Calculated properties

1. tetragonal ZrTa₂SnN (P4/nmm): r²SCAN magnetic moment 0.00 μB/atom
2. monoclinic LiLu₂CuSe₄ (Pm): r2SCAN+rVV10 magnetic moment 0.00 μB/atom